DFT results

Calculations on HBr on the GaN(10$\bar{1}$0) surface, terminated by F on the outermost Ga and H on the outermost N, one per atom (intact molecule, surface coverage 1.01 nm^-2) with rev-vdW-DF2//r²SCAN+rVV10 (remark: not checked against measurements) yield an adsorption energy (negative if bound) of -0.40 eV.
With RPBE//rev-vdW-DF2, we obtain for NO adsorbed on CH$_{3}$-precovered Ru(0001) with 5.9 CH$_{3}$ per nm² (slab cell with a surface area of 1.02 nm²) (remark: the same calculation in rev-vdW-DF2 missed its lab check on clean surfaces) an adsorption energy E$_{ads}$ (negative = bound) of -2.09 eV and an adsorption energy relative to that on the clean surface (positive = destabilized) of 0.09 eV.
Calculations on atomic Cl on Si-terminated NbSi$_{2}$(10$\bar{1}$2) with 9.1 Cl per nm² preadsorbed (slab cell with a surface area of 1.53 nm²) with RPBE//rev-vdW-DF2 (remark: the same calculation in rev-vdW-DF2 missed its lab check on clean surfaces; the surface itself rearranges; the layer rearranges into a higher form than its reference, and a lower one may exist; the layer has a lower arrangement that the search missed; the search may have missed a lower arrangement of the layer; may include a further rebuilding of the surface) yield an adsorption energy E$_{ads}$ (negative = bound) of -3.01 eV and an adsorption energy relative to that on the clean surface (positive = destabilized) of 0.21 eV.
With r²SCAN+rVV10//rev-vdW-DF2, we obtain for surface-bound CO on (210)-oriented HfSi (silicon termination, axial lengths b < c < a) (remark: the same calculation in rev-vdW-DF2 missed its lab check) an adsorption energy E$_{ads}$ (negative = bound) of -1.51 eV and a formation energy relative to CH$_{4}$(g), H$_{2}$O(g) and H$_{2}$(g) of 1.56 eV.
With RPBE//rev-vdW-DF2, we obtain for NiCl$_{2}$ adsorbed on the Ni/Si-terminated (111) surface of NiSi precovered with Ni at 7.8 nm⁻² (slab cell with a surface area of 1.16 nm²) (remark: the same calculation in rev-vdW-DF2 missed its lab check on clean surfaces; it may split as it lands) an adsorption energy E$_{ads}$ (negative = bound) of -3.27 eV.
With r²SCAN+rVV10//rev-vdW-DF2, we obtain for SiH3CH3 adsorbed on Si-terminated CoSi2(111) precovered with 1.8 PF3 per nm² (1.12 nm² cell) (remark: the same calculation in rev-vdW-DF2 missed its lab check on clean surfaces) an adsorption energy E$_{ads}$ (negative = bound) of -0.32 eV and an adsorption energy relative to that on the clean surface (positive = destabilized) of -0.05 eV.
With rev-vdW-DF2, we obtain for HBr adsorbed on the Al-terminated Al$_{3}$Ti(110) surface pre-covered by 8.6 Br nm⁻² (slab cell with a surface area of 1.4 nm²) (remark: this method missed its lab check on clean surfaces; the surface itself rearranges; the layer rearranges into a lower form than its reference; the layer has a lower arrangement that the search missed; may include a further rebuilding of the surface) an adsorption energy E$_{ads}$ (negative = bound) of -0.24 eV and an adsorption energy relative to that on the clean surface (positive = destabilized) of 0.04 eV.
Calculations on Si$_{2}$H$_{6}$ adsorbed on monolayer WS$_{2}$ (freestanding) (intact molecule, surface coverage 0.72 nm^-2) with HSE06-D3//r²SCAN+rVV10 (remark: not checked against measurements) yield an adsorption energy (negative if bound) of -0.53 eV.
With rev-vdW-DF2//r²SCAN+rVV10, we obtain for W(CO)6 adsorbed on bare bixbyite Y2O3(111) (coverage 0.52 per nm², intact) (remark: not checked against measurements) an adsorption energy (negative if bound) of -1.73 eV.
With r²SCAN+rVV10, we obtain for Hf(NEtMe)4 adsorbed on Si(111), with one Cl on each top Si atom (intact molecule, surface coverage 0.65 nm^-2) (remark: not checked against measurements; the gap nearly closes, so it's sensitive to the cell and method) an adsorption energy (negative if bound) of -0.67 eV.
With r²SCAN+rVV10, we obtain for ZnEt2 adsorbed on clean RuO$_{2}$(110) (intact molecule, surface coverage 0.85 nm^-2) (remark: this method missed its lab check; the slab's magnetism is unchecked; the slab's magnetism is probably much exaggerated; at best metastable, as a reacted form is lower in r2SCAN+rVV10) an adsorption energy (negative if bound) of -1.71 eV.
With rev-vdW-DF2//r²SCAN+rVV10, we obtain for aniline adsorbed on bare β-Si3N4(10-10) (intact molecule, surface coverage 0.76 nm^-2) (remark: not checked against measurements; at best metastable, as a reacted form is lower in r2SCAN+rVV10; a bond of the surface opens) an adsorption energy (negative if bound) of -2.39 eV.
Calculations on Al(CH$_{3}$)$_{3}$ adsorbed on the I-precovered Al-terminated θ-CuAl$_{2}$(001) surface (6.8 I atoms/nm²) (slab cell with a surface area of 1.46 nm²) with rev-vdW-DF2 (remark: this method missed its lab check on clean surfaces; the surface itself rearranges) yield an adsorption energy E$_{ads}$ (negative = bound) of -0.49 eV.
With ωB97M-V//r²SCAN+rVV10, we obtain for acetic acid adsorbed on bare anatase TiO2(001) (intact molecule, surface coverage 0.78 nm^-2) (remark: the real surface's reconstruction is left out; the surface is metastable, as it has a lower form; at best metastable, as a reacted form is lower in r2SCAN+rVV10; a bond of the surface opens) an adsorption energy (negative if bound) of -2.08 eV.
With RPBE//rev-vdW-DF2, we obtain for Ti(CH3)Cl3 adsorbed on Al-terminated γ-TiAl(110) precovered with 3.7 CH3CH(CH2)CH3 per nm² (slab cell with a surface area of 1.37 nm²) (remark: the same calculation in rev-vdW-DF2 missed its lab check on clean surfaces; the layer rearranges into a higher form than its reference, and a lower one may exist; may include a further rebuilding of the surface) an adsorption energy E$_{ads}$ (negative = bound) of 2.03 eV and an adsorption energy relative to that on the clean surface (positive = destabilized) of 3.16 eV.
Calculations on BCl$_{3}$ on fluorinated bixbyite In$_{2}$O$_{3}$(111) (10.1 F/nm²) (intact molecule, surface coverage 0.56 nm^-2) with rev-vdW-DF2//r²SCAN+rVV10 (remark: not checked against measurements; one of several forms of this termination; a bond of the surface opens) yield an adsorption energy (negative if bound) of -1.37 eV.